Simulation summary

Formula, Space group, Case, Method, Remark, Result, observed
Li2AgBiBr6, R3, on the lattice of Li2AgBiCl6, HSE06, -, calculated E_g (direct) 3.836 eV, -
ScNiC₂, P4/nmm, -, optB88-vdW, -, average volume per atom 10.3 Å³/atom, -
ScNbS₄, P2/c, -, PBEsol, -, formation energy per atom -1.23 eV per atom, -
MgSc₃O, Pm3̄m, [110]–[001] shear strain: +1.5%, r²SCAN-L, -, mean density of states in a window of roughly ±0.2 eV centred on E_F 0.544 states/eV per atom; strain-induced change in total energy 0.999 meV atom⁻¹; σ_shear 1.177 GPa, -
MnAlGe, I4mm, on the lattice of MnAlSi, HISS, -, lowest zone-center optical phonon frequency (negative if imaginary) 261.7 cm⁻¹, -
AlB₄N₅, I4̄m2, "+2% strain along the [110] axis, no transverse cell relaxation", PET-MAD-S 1.6 (machine-learned potential), -, "strain-induced change in total energy 4.953 meV atom⁻¹; uniaxial stress (+ tensile, − compressive) 11.71 GPa", -
RbYIn₂F₆, R3, at a pressure of 6 GPa, r2SCAN, -, average volume per atom 16.9 Å³/atom, -
KLuSe2, P-3m1, +1% biaxial strain in the (10-10) plane, r²SCAN+D3(BJ)-ATM+SOC, -, strain-induced change in total energy 1.540 meV atom⁻¹; average in-plane stress (tensile positive) 0.875 GPa, -
KSc₂NbO₆, C2/m, -, HSE06, doubtful: it includes the strain energy of another functional's geometry, formation energy per atom -3.07 eV per atom, -
MoSi2-type Au₂Al, -, +1% (001) biaxial strain, HSE06, -, mean density of states in a window of roughly ±0.2 eV centred on E_F 0.216 states/eV per atom; mean Fermi velocity ⟨v_F⟩ 12.87 10⁵ m/s; strain-induced change in total energy 1.824 meV atom⁻¹; average in-plane stress (tensile positive) 1.641 GPa, -
RuB, P6̄m2, -, RPA@r²SCAN, -, formation energy per atom -0.30 eV per atom, -
Mg₄Zn₃O₇, I4/mmm, -, PBEsol, -, bulk modulus K 172 GPa, -
ordered Cs₀.₅K₀.₅HCl₂, I422, -, HSE06, -, unit-cell parameter a 7.245 Å; lattice parameter c 8.650 Å; theoretical density 2.310 g/cc; ⟨d_NN⟩ 2.040 Å, -
ordered Sn₀.₂₅Ge₀.₇₅O, P1, +1.5% (001) biaxial strain, DD-r²SCANH, -, calculated E_g (direct) 3.022 eV, -
Au2AgZn4, R-3m, -, r2SCAN, -, theoretical density 10.93 g/cc; ⟨d_NN⟩ 2.591 Å; unit-cell parameter a 4.383 Å; lattice parameter c 20.91 Å; avg. NN distance at the Ag site (14 neighbors) 2.879 Å, -
ZrCoGe, P4/nmm, -, MACE-MPA-0 (machine-learned potential), -, bulk modulus K 152 GPa, -
YNi4Cu, F-43m, -, SevenNet-0 (machine-learned potential), without LO-TO splitting, ω_max(Γ) 318 cm⁻¹, -
HfPtS₂Se₂, C2/m, -, vdW-DF-cx, doubtful: it includes the strain energy of another functional's geometry, formation energy per atom -0.91 eV per atom, -
ordered GaAs₀.₆Sb₀.₄, Imm2, -, BEEF-vdW, -, calculated band-gap energy 0.00 eV, "GaAs0.6Sb0.4 (alloy, F-43m): band gap = 0.95 eV (298 K, E0 transition; flash-evaporated films and bulk samples, optical measurement)"
Y₂ZnNiB₂N₂, P4̄m2, -, r2SCAN, -, "ρ_ab (phonon-limited, 300 K) 17.42 uOhm cm; c-axis resistivity due to electron-phonon scattering at room temperature 38.03 uOhm cm; electron-phonon coupling parameter 0.474; average distance an electron travels between collisions at room temperature 6.191 nm", -
CsCa2InCl6, R3, -, LAK, doubtful: it includes the strain energy of another functional's geometry, formation energy per atom -2.43 eV per atom, -
Y₃Ir₂CuAl₃, P6̄2m, -, MACE-MPA-0 (machine-learned potential), without LO-TO splitting, ω_max(Γ) 263 cm⁻¹, -
HfZrGeP, R3m, -, HSE06, -, calculated band-gap energy 0.00 eV, -
ordered In₀.₂₅Ga₀.₅Al₀.₂₅Sb, P4̄2m, +1% (001) biaxial strain, optB88-vdW, -, strain-induced change in total energy 1.227 meV atom⁻¹; average in-plane stress (tensile positive) 0.635 GPa, -